Calculated properties

| crystal | symmetry | system | functional | remark | calculated bandgap energy [eV] |
|---|---|---|---|---|---|
| HfIr2In | I4/mmm | - | HISS | - | 0.00 |
| hexagonal Zr3CuPd2Al3 intermetallic | P-62m, no. 189 | - | optB88-vdW | - | 0.00 |
| ZnBr3 | C2 | on the lattice of CdBr3 | HSE12 | doubtful: it relaxed to a cell whose proportions differ from the given one's by over 8% | 4.02 |
| rhombohedral Bi2Pb2STe4 | R3m, no. 160 | - | PBE0 | - | 1.07 |
| 2H-CrS2 | P63/mmc | +1.8% shear strain between [11-20] and [0001] | r²SCANh | - | 1.31 |
| orthorhombic Ga3AlAsBi3 | Pmm2, no. 25 | on the lattice of Ga3AlAsSb3 | DFT (r2SCAN) | - | 0.00 |
| cubic HfAuGa intermetallic | F-43m, no. 216 | +2% biaxial strain in the (001) plane | PBEsol0 | - | 1.29 |
| monoclinic beryllium zinc selenide Be2ZnSe3 | Cc, no. 9 | - | DFT (PBEsol) | - | 2.52 |
| RbK2ScCl6 | R-3 | +0.5% uniaxial strain along [11-20] | DFT (PBEsol) | - | 4.22 |
| tetragonal AlCu2BSe4 | I-4, no. 82 | - | DFT (LDA) | - | 1.24 |
| orthorhombic AlGaAsSb | Pmm2, no. 25 | - | M06-SX | - | 0.87 |
| Ni3InSi2 | P6/mmm | - | AM05 | - | 0.00 |